{"formula": "Pt3S2Se2Te2", "sg": "C2/m", "xc": "PET-MAD-S 1.6 (machine-learned potential)", "remark": "doubtful: it relaxed to a cell whose proportions differ from the given one's by over 8%", "V/N [Å3/atom]": 23.8}
{"formula": "fergusonite lanthanum niobate", "sg": "C2/c", "case": "Pb_Nb center, 1 in 4", "xc": "r2SCAN", "net magnetic moment of the simulation cell (spin only) [Bohr magnetons]": 1, "highest spin magnetic moment among all atomic sites [Bohr magnetons]": 0.124}
{"formula": "Mn2Rh3Si", "sg": "Cmmm", "case": "(010) surface, 18.9 Å film", "xc": "PBEsol", "electronic density of states near the Fermi level (within about 0.2 eV) [states/eV per atom]": 0.502, "electron spin polarization in an energy window around EF [%]": 40.01, "highest spin magnetic moment among all atomic sites [Bohr magnetons]": 3.981}
{"formula": "PtNi₂Cu₅", "sg": "I4/mmm", "case": "(100) surface plane, 3.6 Å film", "xc": "PBEsol", "magnetization M [μ_B/atom]": 0.14}
{"formula": "CuInAl₄O₈", "sg": "F4̄3m", "case": "neutral v_Cu center, 56-atom cell", "xc": "r2SCAN+D3(BJ)", "theoretical largest eigenvalue gap in the neighborhood of the Fermi level [eV]": 1.002, "theoretical HOMO-LUMO gap [eV]": 0.000}
{"formula": "IrSi (iridium monosilicide)", "sg": "P2₁/c", "case": "(100) surface plane, 16.8 Å film", "xc": "r2SCAN", "theoretical energy band gap [eV]": 0.00}
{"formula": "SrMgPd₄Sn₂", "sg": "R3̄m", "case": "(112̄0) surface plane, 6.8 Å film", "xc": "HSE12s", "work function Φ [eV]": 3.83}
{"formula": "MgCdHgTe₃", "sg": "Cm", "case": "(010) surface plane, 4.6 Å film", "xc": "HSE06", "average distance from each atom to its closest neighbor [Å]": 2.744, "film thickness t from the outermost nuclear positions [Å]": 2.861, "minimum interatomic distance [Å]": 2.727}
{"formula": "V₆RhPt", "sg": "Pm3̄", "case": "Ir_Rh center, 1 in 4", "xc": "MS1", "remark": "doubtful: it includes the strain energy of another functional's geometry", "substitution energy [eV]": -0.73}
{"formula": "Sc3NbPd12", "sg": "P4/mmm", "xc": "SOGGA11", "electronic density of states near the Fermi level (within about 0.4 eV) [states/eV per atom]": 0.469}
{"formula": "V₅Ir", "sg": "Cmmm", "case": "(100) surface plane, 6.4 Å film", "xc": "HSE06", "electronic density of states near the Fermi level (within about 0.2 eV) [states/eV per atom]": 0.654}
{"formula": "YbVO3", "sg": "Pnma", "case": "(001) surface, 10.3 Å film", "xc": "HSE06", "electronic density of states near the Fermi level (within about 0.2 eV) [states/eV per atom]": 0.241}
{"formula": "La₂Se₃ (lanthanum(III) selenide)", "sg": "P2₁/m", "case": "(010) surface plane, 10.6 Å film", "xc": "HSE06", "theoretical energy band gap [eV]": 2.09, "experiment": "bulk La2Se3 (I-43d): band gap = 2.3 eV"}
{"formula": "KZrF₅", "sg": "Immm", "case": "(100) surface plane, 10.4 Å film", "xc": "HSE06", "electron affinity [eV]": 1.50}
{"formula": "Ag₂InBS₄", "sg": "I4̄", "case": "(100) surface plane, 13.9 Å film", "xc": "r2SCAN+D4", "IP [eV]": 5.20}
{"formula": "ordered In₀.₂₅Al₀.₇₅As₀.₂₅Sb₀.₇₅", "sg": "Cm", "case": "(010) surface plane, 8.7 Å film", "xc": "r2SCAN", "surface formation energy [J/m2]": 0.56}